Computed values

With DFT-r2SCAN, we obtain for CdO8TeZr2 (space group Cmmm) a volume per atom of 12.7 A^3/atom.
Calculations on AgPd2Y5 (space group I4/mcm) with DFT-r2SCAN yield a volume per atom of 25.4 A^3/atom.
With DFT-r2SCAN, we obtain for Ag2Au3Sn2 (space group C2/m) a volume per atom of 20.2 A^3/atom.
Calculations on Mg3TaRh4 (space group R-3m) with DFT-r2SCAN yield a volume per atom of 15.0 A^3/atom.
With DFT-r2SCAN, we obtain for Nb4Ta3W2 (space group C2/m) a volume per atom of 17.5 A^3/atom.
With DFT-r2SCAN, we obtain for TiPd6Au2 (space group Fmmm) a volume per atom of 15.4 A^3/atom.
With DFT-r2SCAN, we obtain for NiCuAuIn (space group F-43m) a volume per atom of 14.8 A^3/atom.
Calculations on Ga5Pd2Y4 (space group P2/m) with DFT-r2SCAN yield a volume per atom of 21.2 A^3/atom.
Calculations on Ti5Ta5Nb2 (space group P-1) with DFT-r2SCAN yield a volume per atom of 17.7 A^3/atom.
Calculations on AlSe6Sn4 (space group P1) with r²SCAN+rVV10 yield a volume per atom of 30.6 A^3/atom.
Calculations on AmCaO6Sr2 (space group P21/c) with DFT-r2SCAN yield a volume per atom of 15.0 A^3/atom.
With DFT-r2SCAN, we obtain for platinum(III) oxide (Pt2O3) (space group Cmmm) a volume per atom of 11.8 A^3/atom.